Computed values

With r2SCAN, we obtain for V$_{12}$AlSn$_{2}$Sb (Pmmm, orthorhombic) a mean Bader basin volume (V) of 12.9 Å³, a mean Bader basin volume (Al) of 14.2 Å³, a mean Bader basin volume (Sn) of 22.0 Å³ and a mean Bader basin volume (Sb) of 23.0 Å³. Calculations on Ba6SnTe3I2 (C2/m) with r²SCAN+rVV10 yield a mean Bader basin volume (Ba) of 30.9 Å³, a mean Bader basin volume (Sn) of 64.1 Å³, a mean Bader basin volume (Te) of 57.1 Å³ and a mean Bader basin volume (I) of 54.5 Å³. Calculations on Pd$_{2}$IrO$_{6}$ (Pnnm, orthorhombic) with r2SCAN yield a mean Bader basin volume (Pd) of 11.2 Å³, a mean Bader basin volume (Ir) of 11.6 Å³ and a mean Bader basin volume (O) of 10.3 Å³. Calculations on Rh$_{6}$PtAl (C2/m, monoclinic) with r2SCAN yield a mean Bader basin volume (Rh) of 15.0 Å³, a mean Bader basin volume (Pt) of 15.8 Å³ and a mean Bader basin volume (Al) of 5.3 Å³. With r2SCAN, we obtain for RhCu$_{3}$Zn$_{6}$ (P2$_{1}$/m, monoclinic) a mean Bader basin volume (Rh) of 16.9 Å³, a mean Bader basin volume (Cu) of 12.9 Å³ and a mean Bader basin volume (Zn) of 12.3 Å³. With r2SCAN, we obtain for YMgRhSi2 (C2/m) a mean Bader basin volume (Y) of 15.2 Å³, a mean Bader basin volume (Mg) of 7.1 Å³, a mean Bader basin volume (Rh) of 22.1 Å³ and a mean Bader basin volume (Si) of 23.8 Å³. Calculations on CrRh4CuIn2 (P4/mmm) with r2SCAN yield a mean Bader basin volume (Cr) of 10.4 Å³, a mean Bader basin volume (Rh) of 17.2 Å³, a mean Bader basin volume (Cu) of 11.6 Å³ and a mean Bader basin volume (In) of 14.0 Å³. Calculations on CaLa3In12 (P4/mmm) with r2SCAN yield a mean Bader basin volume (Ca) of 14.6 Å³, a mean Bader basin volume (La) of 23.8 Å³ and a mean Bader basin volume (In) of 28.5 Å³. Calculations on LaOTeS2 (P4/nmm) with r2SCAN yield a mean Bader basin volume (La) of 19.2 Å³, a mean Bader basin volume (O) of 12.7 Å³, a mean Bader basin volume (Te) of 24.6 Å³ and a mean Bader basin volume (S) of 26.5 Å³. Calculations on ZrTa$_{5}$C$_{5}$ (C2/m, monoclinic) with r2SCAN yield a mean Bader basin volume (Zr) of 10.4 Å³, a mean Bader basin volume (Ta) of 13.0 Å³ and a mean Bader basin volume (C) of 11.8 Å³. Calculations on Y$_{2}$AuO$_{4}$ (I4/mmm, tetragonal) with r2SCAN yield a mean Bader basin volume (Y) of 12.8 Å³, a mean Bader basin volume (Au) of 18.3 Å³ and a mean Bader basin volume (O) of 12.7 Å³. Calculations on Sm$_{2}$O$_{2}$(CN$_{2}$) (P$\bar{3}$m1, trigonal) with r2SCAN yield a mean Bader basin volume (Sm) of 16.0 Å³, a mean Bader basin volume (C) of 7.9 Å³, a mean Bader basin volume (O) of 14.1 Å³ and a mean Bader basin volume (N) of 18.5 Å³. With r²SCAN+U, we obtain for NH$_{4}$NaMnP$_{2}$O$_{7}$·3H$_{2}$O (Cc, monoclinic) a mean Bader basin volume (Na) of 8.2 Å³, a mean Bader basin volume (Mn) of 10.2 Å³, a mean Bader basin volume (P) of 2.9 Å³, a mean Bader basin volume (O) of 16.1 Å³, a mean Bader basin volume (N) of 15.3 Å³ and a mean Bader basin volume (H) of 2.1 Å³. Calculations on filled skutterudite LaOs$_{4}$P$_{12}$ with r2SCAN yield a mean Bader basin volume (La) of 18.9 Å³, a mean Bader basin volume (Os) of 16.5 Å³ and a mean Bader basin volume (P) of 15.2 Å³. With r2SCAN, we obtain for Zr5Fe4Rh (P4/mmm) a mean Bader basin volume (Zr) of 14.6 Å³, a mean Bader basin volume (Fe) of 18.5 Å³ and a mean Bader basin volume (Rh) of 21.7 Å³. Calculations on HfNbSb (Pmmn, orthorhombic) with r2SCAN yield a mean Bader basin volume (Hf) of 16.8 Å³, a mean Bader basin volume (Nb) of 17.4 Å³ and a mean Bader basin volume (Sb) of 27.4 Å³. Calculations on BaNi$_{2}$In (Pmma, orthorhombic) with r2SCAN yield a mean Bader basin volume (Ba) of 27.3 Å³, a mean Bader basin volume (Ni) of 15.4 Å³ and a mean Bader basin volume (In) of 30.0 Å³. With r²SCAN+rVV10, we obtain for Gd6RuCl10 (P-1, no. 2) a mean Bader basin volume (Gd) of 18.3 Å³, a mean Bader basin volume (Ru) of 32.2 Å³ and a mean Bader basin volume (Cl) of 32.5 Å³. With r2SCAN, we obtain for Sr$_{2}$CrPt$_{4}$Ga$_{3}$ (P$\bar{4}$m2, tetragonal) a mean Bader basin volume (Sr) of 17.6 Å³, a mean Bader basin volume (Cr) of 13.3 Å³, a mean Bader basin volume (Pt) of 25.6 Å³ and a mean Bader basin volume (Ga) of 15.0 Å³. Calculations on Rb2MnU3O12 (R-3m) with r²SCAN+U yield a mean Bader basin volume (Rb) of 30.9 Å³, a mean Bader basin volume (Mn) of 6.6 Å³, a mean Bader basin volume (U) of 14.2 Å³ and a mean Bader basin volume (O) of 16.2 Å³. With r²SCAN+U+rVV10, we obtain for MgVBr$_{4}$ (P2/m, monoclinic) a mean Bader basin volume (Mg) of 5.8 Å³, a mean Bader basin volume (V) of 12.2 Å³ and a mean Bader basin volume (Br) of 34.5 Å³. With r2SCAN, we obtain for PrCoGe (P4/nmm, tetragonal) a mean Bader basin volume (Pr) of 23.0 Å³, a mean Bader basin volume (Co) of 14.1 Å³ and a mean Bader basin volume (Ge) of 24.5 Å³. With r²SCAN+U, we obtain for NiTaO$_{4}$ (P2/c, monoclinic) a mean Bader basin volume (Ni) of 7.6 Å³, a mean Bader basin volume (Ta) of 9.1 Å³ and a mean Bader basin volume (O) of 11.4 Å³. Calculations on ordered BaPd$_{2}$Sb$_{1.5}$P$_{0.5}$ (P$\bar{4}$m2, tetragonal) with r2SCAN yield a mean Bader basin volume (Ba) of 25.4 Å³, a mean Bader basin volume (Pd) of 21.4 Å³, a mean Bader basin volume (Sb) of 25.5 Å³ and a mean Bader basin volume (P) of 21.5 Å³. With r²SCAN+rVV10, we obtain for Rb$_{4}$YAc$_{3}$S$_{8}$ (R$\bar{3}$m, rhombohedral) a mean Bader basin volume (Rb) of 28.8 Å³, a mean Bader basin volume (Y) of 15.4 Å³, a mean Bader basin volume (Ac) of 25.0 Å³ and a mean Bader basin volume (S) of 36.6 Å³. Calculations on ordered Tl$_{2}$Ge$_{0.5}$Si$_{0.5}$Se$_{3}$ (P1, triclinic) with r²SCAN+rVV10 yield a mean Bader basin volume (Tl) of 31.0 Å³, a mean Bader basin volume (Ge) of 15.2 Å³, a mean Bader basin volume (Si) of 8.3 Å³ and a mean Bader basin volume (Se) of 32.9 Å³. With r²SCAN+rVV10, we obtain for Tl$_{2}$MnCr$_{2}$Te$_{6}$ (C2/m, monoclinic) a mean Bader basin volume (Tl) of 30.6 Å³, a mean Bader basin volume (Mn) of 12.8 Å³, a mean Bader basin volume (Cr) of 12.4 Å³ and a mean Bader basin volume (Te) of 37.0 Å³. Calculations on Ba$_{3}$Sr$_{2}$Al$_{5}$Sn (P$\bar{6}$m2, hexagonal) with r2SCAN yield a mean Bader basin volume (Ba) of 31.6 Å³, a mean Bader basin volume (Sr) of 21.6 Å³, a mean Bader basin volume (Al) of 29.0 Å³ and a mean Bader basin volume (Sn) of 59.4 Å³. Calculations on NbIr (Pmma, orthorhombic) with r2SCAN yield a mean Bader basin volume (Nb) of 12.7 Å³ and a mean Bader basin volume (Ir) of 19.0 Å³. Calculations on Sr$_{2}$GaAsN (P2$_{1}$/m, monoclinic) with r2SCAN yield a mean Bader basin volume (Sr) of 19.7 Å³, a mean Bader basin volume (Ga) of 19.3 Å³, a mean Bader basin volume (As) of 37.7 Å³ and a mean Bader basin volume (N) of 19.6 Å³. With r2SCAN, we obtain for Rh5Zn4Sn (P4/mmm) a mean Bader basin volume (Rh) of 16.5 Å³, a mean Bader basin volume (Zn) of 10.7 Å³ and a mean Bader basin volume (Sn) of 14.0 Å³. Calculations on AgMnInCl6 (P42nm, no. 102) with r²SCAN+U yield a mean Bader basin volume (Ag) of 19.0 Å³, a mean Bader basin volume (Mn) of 11.7 Å³, a mean Bader basin volume (In) of 13.9 Å³ and a mean Bader basin volume (Cl) of 29.2 Å³.